DFT results

[r2SCAN+rVV10] cesium calcium phosphate [P63]: density = 3.38 g/cm³, energy above competing phases = 70 meV/atom, cohesive energy = 5.40 eV/atom
[DFT-r2SCAN] GePrRu [P4/nmm] (remark: 4f moments left out): magnetic moment = 0.0 μB/atom
[r2SCAN+U] bismuth cobaltite [P21/m]: density = 8.46 g/cm³, energy above competing phases = 21 meV/atom
[RPBE] Ir2RhSe2Te4 [C2/m], (20-1) surface plane: adsorption energy of O by RPBE = 1.49 eV, adsorption energy of OH by RPBE = 0.67 eV, adsorption energy of O less that of OH by RPBE = 0.82 eV
[VASP (PBE, initial state)] F–Si–O–Si(O)–F surface dimer (strain ε = +1%): O 1s shift = -0.26 eV, Si 2p shift of the right atom = 0.99 eV
[DFT-r2SCAN] Cu2Ga [I4/mmm]: formation energy = -0.1 eV/atom
[DFT-r2SCAN] AlKSe2 [I-42d]: electronic permittivity by r2SCAN = 4.25
[DFT-r2SCAN] MgNiSn [Pnma]: volume = 18 Å³/atom
[our DFT code (PBEsol)] MoS2: monolayer MoS2 with 1 Mo, 1 N and 2 O added, and 2 S removed, structure 2edee8: energy from the start = -1.04 eV
[r2SCAN+rVV10] Br4CaCs2 [I4/mmm]: formation energy = -2.2 eV/atom
[r2SCAN+rVV10] H4O4PbSr [P2], (100) surface plane: surface energy = 0.3 J/m2
[DFT-r2SCAN] AlSbO4 [P-421m]: magnetic moment = 0.0 μB/atom
[DFT-r2SCAN] AlBaHSi [P3m1]: volume = 21 Å³/atom
[r2SCAN+rVV10] lithium gallate [Pna21]: magnetic moment = 0.0 μB/atom
[our DFT code (PBEsol)] Al2O3: the α-Al2O3(0001) surface with 2 Cl and 2 H added, structure 08b7dd: energy from the start = -0.01 eV
[DFT-PBEsol] 3C-SiC (thickness 7 µm, doping 1e16 cm⁻³): energy above the binaries = 0.0 meV per atom